Calculated properties

Formula & Symmetry & Case & Functional & Remark & Result \\
\hline
uncovered (111) face of CoSi2 with a terminal silicon–cobalt–silicon trilayer & - & surface Si atom (bonded to H, 3 Co and 3 Si, and to Si of the adsorbate; 0.1 Å below the adsorbate-free surface's top heavy atom) beside intact adsorbed SiH3, adsorbate coverage of 0.91 per nm² & PBEsol ΔSCF on r2SCAN+rVV10 geometries & its lab check passed, but had no case like this & core-level Si 2p3/2 binding energy (from the Fermi level, calibrated to one measured line) 99.60 eV; core-level Si 2p3/2 binding-energy shift (relative to the substrate's own line) 0.02 eV \\
amorphous indium gallium zinc oxide with an atomic ratio of In:Ga:Zn = 1:4:1 & - & O atom (bonded to 1 In, 2 Ga and 1 Zn; 2.57 Å from the defect) at an O vacancy holding one H (charge +1; as H on metal; the missing O was bonded to 1 In, 2 Ga and 1 Zn; nearest metals Ga at 1.8 Å, Zn at 2.1 Å, Ga at 2.3 Å, In at 2.4 Å and Ga at 3.5 Å) & r2SCAN meta-GGA & not checked against measurements; a learned potential made the glass; without the cell's charged background, about 0.2 eV higher per unit of positive charge; with the core hole its sign may differ & initial-state O 1s binding-energy shift (relative to its element's mean in the defect-free film) 0.83 eV; initial-state O 1s binding-energy shift (relative to the same atom without the defect) 0.36 eV \\
S-substituted 4H-SiC (P63mc, dopant concentration 7.6×10²⁰ cm⁻³, 1.56% of Si positions) & - & periodic array of neutral dopants, hexagonal site beside 4 C, at the undoped r2SCAN lattice, site symmetry m, no SOC & LAK on r2SCAN geometries & not checked against measurements; another form is close in energy, and other methods may prefer it & calculated mean energy of the S s level in the gap (above the valence band edge) 2.93 eV; calculated bottom of the S s level in the gap (above the valence band edge) 2.75 eV; calculated top of the S s level in the gap (above the valence band edge) 3.07 eV; filling of the S s level in the gap 0.0 %; share on S of the S s level in the gap 29 % \\
reactant complex of the gas-phase abstraction Ti(CH3CH(CH3)O)4 + H → Ti(CH3CH(CH2)O)(CH3CH(CH3)O)3 + H2 & - & total electron spin 1/2 & PW6B95-D3(BJ)//ωB97X-D3(BJ) & not checked against measurements & enthalpy at 298 K relative to the separated reactants -1.1 kJ/mol \\
CuCl(110) facet & - & reaction Cu* + Cl* + iPrOH(g) → Cu(OiPr)* + HCl(g) at a top Cu atom (originally bonded to 3 Cl), surface unit cell of 1.60 nm² & rev-vdW-DF2//r2SCAN+rVV10 & not checked against measurements; the whole slab distorted, so it may not be the real surface & reaction energy of the ligand's uptake 0.67 eV \\
a Ga dangling bond (backed by three N) near the interface of SiO2 on the polar faces of Al0.25Ga0.75N & - & 0.6 Å into the Al0.25Ga0.75N from interface 1, the metal face, (0001), of Al0.25Ga0.75N against SiO2, total charge 0, reaction: among the atoms of Ga-H + HCl, a step that breaks Ga-O, Ga-H and Cl-H and forms Al-Cl and H-H & HISS & one path at one site in one model; a more direct path may be much lower; an end point may not be fully relaxed; may include a change elsewhere in the stack; more than one step, with one saddle converged; not checked against measurements & energy of the transition state relative to the neutral passivated site alone and HCl in the gas 0.99 eV \\
atomic P on the N-terminated ε-TaN(10-11) surface & - & lowest-energy site at a coverage of 1.2 P/nm² & BEEF-vdW on rescaled rev-vdW-DF2 geometries & the same calculation in rev-vdW-DF2 missed its lab check on pure metals & adsorption energy (P taken from gaseous PH3 minus 3/2 H2, negative if exothermic) -2.00 eV \\
beta-carborundum & - & substitutional gold impurity at the silicon site, 3C polytype, charge +2, spin 1/2, about C3v symmetry, nucleus: Si with 4 C at 1.87 to 1.88 Å, 5.03 Å from the atom with the most spin, mean of 3 alike & PBEsol on HSE06 geometries & the isotropic part lacks core polarization & isotropic ²⁹Si hyperfine coupling a -4.61 MHz; axial ²⁹Si hyperfine coupling b (A∥ = a + 2b) -1.30 MHz \\
In_Hf near the a-HfO2/a-InGa3Zn2O8 interface & - & a-HfO2 side, 0.6 Å from interface 2, site with 6 O nearest neighbors & HSE06 hybrid DFT & one site in one model; a metastable level; this method missed its lab check & vertical level above valence band of amorphous InGa3Zn2O8 (charge 0 to -1) 2.32 eV; relaxation energy after the vertical transition (charge 0 to -1) 1.36 eV; mass-weighted displacement ΔQ between the charge states (0/-1) 4.4 amu^½ Å \\
monoclinic HfO2 & P21/c & C on O's site next to Sc on Hf's site, charge +1, spin 1, on the O site with 3 Hf at a mean 2.08 Å, about C1 symmetry, nucleus: O with 4 Hf at 2.11 to 2.26 Å, 2.56 Å from the atom with the most spin & DD-PBE0 on HSE06 geometries & the ground state is unsure & isotropic ¹⁷O hyperfine coupling a -7.54 MHz; axial ¹⁷O hyperfine coupling b (A∥ = a + 2b) -2.20 MHz; net spin on the atom (in its Voronoi cell) 0.031 electrons \\
protonolysis reaction TaBr2F3(g) + HF(g) → TaBrF4(g) + HBr(g) & - & - & transition-state theory with Eckart tunneling on ωB97M-V//ωB97X-D3(BJ) & this method missed its lab check on rates; overstated, as the saddle lies below the reactants & log10 of the reaction probability per collision (100 °C, high-pressure limit) -2.6; log10 of the reaction probability per collision (200 °C, high-pressure limit) -2.9; log10 of the reaction probability per collision (300 °C, high-pressure limit) -3.1; log10 of the reaction probability per collision (400 °C, high-pressure limit) -3.3 \\
amorphous In-Ga-Zn oxide (In:Ga:Zn = 3:1:1) & - & In atom (bonded to 5 O; 3.67 Å from the defect) at an O vacancy with one H 2.8 Å away (charge -1; as H on metal; the missing O was bonded to 3 In; the metals nearest to the vacant site are In at 1.6 Å, In at 1.8 Å, In at 2.3 Å, In at 3.2 Å and Ga at 3.6 Å) & r2SCAN meta-GGA & not checked against measurements; a learned potential made the glass; it may ionize in a larger cell; metals trap two of the electrons, and in HSE06 such forms are almost never as stable as charge +1; without the cell's charged background, about 0.2 eV higher per unit of positive charge; with the core hole its sign may differ & initial-state In 1s binding-energy shift (relative to its element's mean in the defect-free film) 0.11 eV; initial-state In 1s binding-energy shift (relative to the same atom without the defect) -0.07 eV \\
hydrogen-terminated Si(111) surface & - & reaction GaCH3(g) + H* → GaH(CH3)* (insertion in a surface bond) at a surface Si atom, surface cell area 1.15 nm² & HSE06-D3(BJ)//r2SCAN+rVV10 & not checked against measurements & adsorption energy before reaction (negative if bound) -0.46 eV; reaction energy (from the separated reactants to the product) -1.36 eV \\
monoclinic zirconium(IV) oxide & - & substitutional titanium impurity at the zirconium site neighboring a substitutional hafnium impurity at the zirconium site, charge -2, spin 1, about C1 symmetry, nucleus: Hf with 7 O at 2.08 to 2.27 Å, part of the defect, 3.4 Å from the atom with the most spin & HSE06 hybrid DFT & hardly checked against measurements for such a metal; the isotropic part lacks core polarization & isotropic ¹⁷⁷Hf hyperfine coupling a 3.48 MHz; axial ¹⁷⁷Hf hyperfine coupling b (A∥ = a + 2b) -0.10 MHz \\
anatase titanium(IV) oxide & - & substitutional iron impurity at the titanium site, net spin moment: 4 μB for charge +2, 3 μB for charge +1 & HSE06 hybrid DFT & the same atoms are lower as another defect; the spin is unsure; the host also self-traps holes; such energies were too low in their lab check & vertical photoionization energy (hole release from charge +2) 1.95 eV \\
MoBr4 on Si-terminated tetragonal MoSi2(112) with 19.4 preadsorbed Mo atoms per nm² & - & 1.24 nm² surface supercell & RPBE//rev-vdW-DF2 & the same calculation in rev-vdW-DF2 missed its lab check on clean surfaces; a bond is so stretched that an adsorbate may be little more than its pieces; an adsorbed state may be short-lived; it may split as it lands & adsorption energy (negative if bound) -5.95 eV \\
an extra Si atom in amorphous ZrB2 & - & relaxed from the largest voids, mean over sites & r2SCAN meta-GGA & this method missed its lab check; a learned potential made the glass; other atoms move most in some hops; single hops understate the barrier to diffusion & barrier of the easiest single hop 1.61 eV; solution energy at the easiest hop's saddle (against bulk Si) 1.98 eV \\
Si(OSiH3)2(SiH3)-H + H2O2 + HF reaction in water oxidizing the Si-H bond (cluster model of silicon's native oxide) & - & 3 additional explicit water molecules, 1 M preassociated etchant, stepwise oxidation & B3LYP-D4/C-PCM & this method missed its lab check & Gibbs energy rise at 25 °C (between the two points that set ωB97M-V's barrier) 111.3 kJ/mol \\
HfSiO4 & I41/amd & La on Hf's site next to a vacancy of O, charge +2, spin 1/2, about C1 symmetry, nucleus: O with 1 Si at 1.60 Å, 1 Hf at 2.13 Å and 1 La at 2.43 Å, 2.41 Å from the atom with the most spin & HSE06 hybrid DFT & the defect's images may have set the spin's place & net p spin on the atom (in its PAW sphere) 0.082 electrons \\
interstitial O near the interface of Si4O5N2 on Si(001) & - & 0.1 Å into the amorphous Si4O5N2 from interface 1, bonded to 2 Si at charge 0, bonded to 2 Si at charge -2 & HSE06 hybrid DFT & one site in one model & net spin moment (charge state 0) 0.00 μB; length of the O atom's shortest bond, to Si (charge state 0) 1.617 Å; intrinsic atomic orbital (IAO) charge of the O atom (charge state 0) -0.91 e \\
h-boron nitride & - & substitutional silicon impurity at the boron site neighboring a substitutional magnesium impurity at the boron site, at the measured lattice, charge +1, spin 1/2, about C1 symmetry, nucleus: Si with 4 N at 1.63 to 1.99 Å, part of the defect, 4.05 Å from the atom with the most spin & HSE06 hybrid DFT & the isotropic part lacks core polarization & isotropic ²⁹Si hyperfine coupling a -9.47 MHz; axial ²⁹Si hyperfine coupling b (A∥ = a + 2b) -2.39 MHz \\
interstitial O in the near-interface region of the Al2O3/GaN(0001) system & - & 0.1 Å into the amorphous Al2O3 from interface 2, the N face, (000-1), of GaN against Al2O3, bonded to 3 Al at charge 0, bonded to 3 Al at charge -2 & HISS & one site in one model; a metastable level in HSE06; includes a wider rearrangement of the stack; the defect moves or rebonds away from this site; not converged with the cell's size; its depth differs with its charge; the same calculation in HSE06 missed its lab check & transition level above valence band of GaN (0/-1) 2.57 eV; transition level above valence band of GaN (-1/-2) 1.38 eV \\
amorphous Ga-Zn oxide (Ga:Zn = 5:1) & - & O atom (bonded to 3 Ga and 1 Zn; to 2 Ga and 1 Zn without the defect; 3.51 Å from the defect) at interstitial H (charge -1; as a hydroxyl; nearest metals Ga at 2.4 Å, Ga at 2.5 Å, Ga at 2.9 Å, Ga at 3.0 Å and Ga at 3.2 Å) & r2SCAN meta-GGA & such values missed their lab check; a learned potential made the glass; metals trap two of the electrons; includes a lasting rearrangement of the glass & quadrupole coupling C_Q of ¹⁷O -2.62 MHz; field-gradient asymmetry η 0.73 \\
magnesium monoxide & Fm-3m, cubic & substitutional niobium impurity at the magnesium site, charge +1, spin 1, about D4h symmetry, nucleus: O with 1 Nb at 2.11 Å and 5 Mg at 2.12 to 2.15 Å, 2.11 Å from the atom with the most spin, mean of 4 alike & HSE06 hybrid DFT & - & isotropic ¹⁷O hyperfine coupling a 0.19 MHz; axial ¹⁷O hyperfine coupling b (A∥ = a + 2b) -3.75 MHz; quadrupole coupling eQVzz/h of ¹⁷O 1.14 MHz; field-gradient asymmetry η 0.27; net spin on the atom (in its Voronoi cell) 0.058 electrons; net p spin on the atom (in its PAW sphere) 0.017 electrons \\